First-principles data

Crystal	Symmetry	Case	Functional	E_g (r2SCAN+U, 4f electrons included) [eV]
hexagonal GdNb3O6	No. 182	U: 5, valence: 3	r2SCAN+U, with Gd³⁺ and U = 5 eV	1.56